First-principles data

Br4 Cs2 I2 Ti1 (space group I4/mmm) by DFT (PBEsol) (remark: doubtful) => electron band mass 1.62 mₑ
Ag3 Pt1 (space group Pm$\bar{3}$m), uniaxial strain ε = +1% along [001] by hybrid DFT (HSE06) => average DOS within approximately ±0.2 eV of the Fermi level 0.254 states/eV per atom, average v$_F$ 11.03 10⁵ m/s, energy relative to the unstrained structure 0.213 meV/atom, uniaxial stress σ (positive in tension) 0.570 GPa